Calculated properties

- Mg4Pt3(0001) in R-3m, no. 166, slab thickness = 14.1 Å: DFT-r2SCAN calculated band gap Eg 0.00 eV
- Cd3SSeTe(0 1 0) in Cc, no. 9, slab thickness = 7.5 Å: r2SCAN+D4 specific surface energy 0.38 J/m2
- La2Zn3Ga4Sn in C222: GAM DOS near EF (about ±0.4 eV) 0.425 states/eV per atom
- Fe4TiSi3 in P4/mmm, no. 123, As on the Si site (AsSi) (site 1 of 3), on 1 of 12 sublattice sites: DFT-PBEsol DOS near EF (about ±0.4 eV) 0.598 states/eV per atom
- YAg2Si2 in I4/mmm, no. 139, neutral N in an interstitial position (N_i), supercell size: 25 atoms, reference: pure elements: DFT-r2SCAN defect formation enthalpy ΔHf 0.59 eV
- Ca3V2O8 in R-3m, no. 166: DFT-PBEsol median optical transition energy E_med 7.047 eV
- Ti2TeSe6, Po substituting for Te in a sheet, 1 in 5: DFT-HSE06 (remark: doubtful: it includes the strain energy of another functional's geometry) ΔE_sub -0.24 eV
- RuRh3(3 1 1) in Pm-3m, no. 221, slab thickness = 9.1 Å: DFT-PBEsol DOS near EF (about ±0.2 eV) 1.533 states/eV per atom